DFT results

Formula, Space group, System, Method, Remark, Result
monoclinic Hg2Zn2S2TeSe, "Pm, #6", -, PET-OMat-S (machine-learned potential), -, atomic volume 26.7 Å³ per atom
tetragonal TaTiPb2O6, "P4/mmm, #123", uniaxial [100] strain of -0.5%, TPSS, doubtful, net magnetic moment μ 0.07 μ_B/atom
trigonal Zn2CdMg3Te6, "P3m1, #156", -, MACE-MPA-0+D3(BJ) (machine-learned potential), without LO-TO splitting, maximum zone-center phonon frequency (no LO-TO splitting) 271 cm-1
rhombohedral HfFe2BaO6, "R32, #155", -, DFT (PBEsol), doubtful, spin polarization near the Fermi level -65.79 %
orthorhombic MgGeP2, "Pna2_1, #33", -, DFT (r2SCAN), -, E_f -0.40 eV per atom
rhombohedral VLiS3, "R3c, #161", -, PET-MAD-S 1.6 (machine-learned potential), -, atomic volume 17.7 Å³ per atom
ZrNb7, P2/m, "-2.25% biaxial strain in the (100) plane, other dimensions held", SevenNet-0 (machine-learned potential), -, strain energy 21.32 meV per atom; mean in-plane normal stress in the tension-positive convention -8.503 GPa
tetragonal ZrPbBa2O6, "P4/mmm, #123", -, DFT (PBE), -, atomic volume 15.8 Å³ per atom